First-principles data

Compound	Space group	System	Method	Remark	Result
hydroxylated wurtzite ZnO(0001) (5.6 bridging OH/nm²)	-	O atom (in C5H13InNO; bonded to H and In, and to Zn of the surface; accepting an H bond from O) of the adsorbed product of the step O-InMe(dmp)* + H2O → O-In(OH)(dmp)* + CH4 (earlier: InMe2(dmp) binds at O-H and loses Me as CH4; dmp = 3-dimethylaminopropyl), surface coverage 0.92 nm⁻²	r²SCAN ΔSCF on r²SCAN+rVV10 geometries	its lab check passed, but had no case like this; the slab has an unscreened polarization field; the product may have lower forms	ΔBE_final(O 1s) vs. substrate peak 0.94 eV
Al$_{2}$O$_{3}$ layer on the (001) surface of silicon	-	O atom (bonded to 3 Al at 1.82 to 2.15 Å; 4.8 Å from the defect's centre; 6.5 Å into the amorphous Al2O3 from the interface) at an O vacancy (charge 0; 3.8 Å into the amorphous Al2O3 from the interface) in a stack	PBEsol ΔSCF on HSE06 geometries	atoms' shifts narrowly missed their lab check; one small model of the interface; includes a wider rearrangement of the stack	O 1s binding energy shift arising from final-state effects, relative to the average line inside the amorphous Al$_{2}$O$_{3}$ in the absence of the defect -0.38 eV
alpha-quartz SiO$_{2}$	P3$_{2}$21	v$_{\mathrm{O}}$–Hf$_{\mathrm{Si}}$ complex, charge +2, atom: O with 1 Si at 1.61 Å and 1 Hf at 1.94 Å, 1.9 Å from the defect	r²SCAN ΔSCF	such values missed their lab check	final-state contribution to the O 1s core-level shift relative to the perfect crystal -0.64 eV
SiO2 on the polar faces of 4H-SiC	-	O atom (bonded to 3 Si at 1.74 to 1.81 Å; 4.7 Å from the defect's centre; 5.6 Å into the amorphous SiO2 from the interface at the C face (000-1) of 4H-SiC) at an O vacancy (charge +2; 2.5 Å into the amorphous SiO2 from the interface at the C face (000-1) of 4H-SiC) in a stack	PBEsol ΔSCF on HSE06 geometries	atoms' shifts narrowly missed their lab check; one small model of the interface; atoms move off their sites	final-state relaxation contribution to the O 1s BE shift vs. the same atom with no defect -0.38 eV